BaTi₁₀S₁₆ [P-1] | DFT (r2SCAN) | mean Bader charge (Ba): 1.61 e | mean Bader charge (Ti): 1.70 e | mean Bader charge (S): -1.16 e
Ca₂MgAu₇ [P-4m2] | DFT (r2SCAN) | mean Bader charge (Ca): 1.48 e | mean Bader charge (Mg): 1.61 e | mean Bader charge (Au): -0.65 e
Mg2TaVO6 [R3] | r²SCAN+U | mean Bader charge (Mg): 1.76 e | mean Bader charge (Ta): 3.00 e | mean Bader charge (V): 1.98 e | mean Bader charge (O): -1.42 e
Hf₂TiRh [P4/mmm] | DFT (r2SCAN) | mean Bader charge (Hf): 0.85 e | mean Bader charge (Ti): 0.47 e | mean Bader charge (Rh): -2.17 e